Cs3LiMoWO8 in P3m1 | PBEsol (remark: without LO-TO splitting) | ω_max(Γ): 941 1/cm
SrCu2In5 intermetallic in No. 12 | MACE-MPA-0 (machine-learned potential) (remark: without LO-TO splitting) | ω_max(Γ): 181 1/cm
cadmium zinc telluride CdZn2Te3 in No. 20 | r²SCAN (remark: without LO-TO splitting) | ω_max(Γ): 183 1/cm
MgHgZnSe3 in P3m1, -3% biaxial strain in the (11-20) plane, other dimensions held | r²SCAN (remark: without LO-TO splitting) | ω_max(Γ): 319 1/cm
molybdenum vanadium sulfide MoVS4 in No. 10 | rVV10 (remark: without LO-TO splitting) | ω_max(Γ): 408 1/cm
lead silicide PbSi5 in No. 12 | HSE06 (remark: without LO-TO splitting) | ω_max(Γ): 508 1/cm
SrO3 in Aea2 | SevenNet-0+D3(BJ) (machine-learned potential) (remark: without LO-TO splitting) | ω_max(Γ): 806 1/cm
iron gold fluoride FeAuF6 in No. 148, constrained to the RuAuF6 lattice | r²SCAN (remark: without LO-TO splitting) | ω_max(Γ): 495 1/cm
barium calcium magnesium telluride BaCaMgTe3 in No. 63, biaxial ε_∥ = +3%, (100) plane | r²SCAN (remark: without LO-TO splitting) | ω_max(Γ): 277 1/cm
ordered Ba0.5Ca0.5S in No. 166, biaxial ε_∥ = +0.8%, (0001) plane | HSE06 (remark: without LO-TO splitting) | ω_max(Γ): 245 1/cm
CaCu intermetallic in No. 63 | PBEsol (remark: without LO-TO splitting) | ω_max(Γ): 202 1/cm
Na2GeBr2Cl2 in No. 65, under uniaxial strain of +1% in the [010] direction | r²SCAN (remark: without LO-TO splitting) | ω_max(Γ): 210 1/cm
VNi in Pm-3m | HSE06 (remark: doubtful; without LO-TO splitting) | ω_max(Γ): 286 1/cm
TaRuCu4 intermetallic in No. 216 | HSE06 (remark: without LO-TO splitting) | ω_max(Γ): 389 1/cm
SnCl2 (stannous chloride) in No. 12 | r2SCAN+rVV10 (remark: without LO-TO splitting) | ω_max(Γ): 242 1/cm
Zr2TiCu intermetallic in No. 123, biaxial ε_∥ = +3%, (100) plane | r²SCAN (remark: without LO-TO splitting) | ω_max(Γ): 214 1/cm
NaAgHgGeSSe3 in No. 1, under biaxial strain of +2% in the (010) plane, other dimensions fixed | PET-OMat-S (machine-learned potential) (remark: without LO-TO splitting) | ω_max(Γ): 326 1/cm
Al2CO in R-3m, +3% biaxial strain in the (11-20) plane | HSE06 (remark: without LO-TO splitting) | ω_max(Γ): 747 1/cm
Sc4TiO4 in I4/m | PBEsol (remark: without LO-TO splitting) | ω_max(Γ): 499 1/cm
ordered W0.5Mo1.5Ta in No. 35 | PBEsol (remark: without LO-TO splitting) | ω_max(Γ): 255 1/cm
cesium palladium bromide CsPdBr3 in No. 12, biaxial ε_∥ = +4.5%, (100) plane | r2SCAN+D3(BJ)-ATM (remark: without LO-TO splitting) | ω_max(Γ): 257 1/cm
Ge3Si in Pmma | r²SCAN (remark: without LO-TO splitting) | ω_max(Γ): 405 1/cm
SrRh2B2N in I4/mmm, at 5 GPa | HSE06 (remark: without LO-TO splitting) | ω_max(Γ): 1220 1/cm
strontium lanthanum tin oxide SrLa2SnO6 in No. 146, at p = 4 GPa | r²SCAN (remark: without LO-TO splitting) | ω_max(Γ): 634 1/cm
CdIn2SiN4 in No. 121, at p = 10 GPa | HSE06 (remark: without LO-TO splitting) | ω_max(Γ): 852 1/cm
FeCd2Ag intermetallic in No. 123, biaxial ε_∥ = +3%, (001) plane | HSE06 (remark: doubtful; without LO-TO splitting) | ω_max(Γ): 171 1/cm
trirutile zinc tantalate, under uniaxial strain of -3% in the [001] direction | r²SCAN (remark: without LO-TO splitting) | ω_max(Γ): 894 1/cm
Hg4ZnSe2Te3 in R3m | PBEsol (remark: without LO-TO splitting) | ω_max(Γ): 175 1/cm
GaAl3P2As2 in No. 160, constrained to the GaAl3P2Sb2 lattice | SevenNet-0 (machine-learned potential) (remark: without LO-TO splitting) | ω_max(Γ): 350 1/cm
ordered Mg0.5Hg0.5Te in No. 156, at p = 1 GPa | r²SCAN (remark: without LO-TO splitting) | ω_max(Γ): 252 1/cm
K2LuGaO4 in P2/m, on the lattice of K2LuInO4 | PBEsol (remark: without LO-TO splitting) | ω_max(Γ): 501 1/cm
SrScZn4 intermetallic in No. 47, constrained to the CaScZn4 lattice | PBEsol (remark: without LO-TO splitting) | ω_max(Γ): 247 1/cm